Calculated properties

According to r2SCAN+rVV10 with PBEsol's Born charges and ε∞, Be-doped rock-salt MgO (4 Be replacing Mg in 16 formula units) (one quasi-random cell, (111) film clamped to the lattice of NbN, space group P1, pseudocubic axes a ≤ b ≤ c, single domain at 0 K and fixed strain) (remark: not checked against measurements; the rock-salt cell is probably only metastable; the rock-salt cell is far from its ideal form; for one orientation of the dopants; r2SCAN+rVV10 misses the rise in permittivity seen in real (Be,Mg)O films) has an out-of-plane εr between E = −1 and +1 MV/cm of 11.4, an induced out-of-plane polarisation at a field of 1 MV/cm of 0.92 μC cm⁻² and an energy density ∫E dP on charging to 1 MV/cm along the surface normal of 0.46 J/cm³.
According to TASK on r2SCAN geometries, thallium-doped SiGe (F-43m) with a dopant concentration of 7.3×10²⁰ atoms/cm³ (3.12% of the germanium replaced) (ordered alloy, periodic array of neutral dopants, at the undoped r2SCAN lattice, no spin-orbit coupling) (remark: the same calculation in HSE06 missed its lab check) has a computed Δ(EC − EV) on doping for the host-like band edges of -0.152 eV.